DFT results

a-InGaZnO4 (low density, 4.75 g/cc), Zn atom (bonded to 4 O; 2.82 Å from the defect) at an O vacancy holding one H (charge +1; as H on metal; the missing O was bonded to 1 Ga and 2 Zn; nearest metals Ga at 1.8 Å, Zn at 2.1 Å, Zn at 2.8 Å, In at 3.1 Å and Ga at 3.7 Å) | LAK on r2SCAN geometries (remark: such values missed their lab check; a learned potential made the glass) | ⁶⁷Zn quadrupolar coupling constant C_Q: 26.1 MHz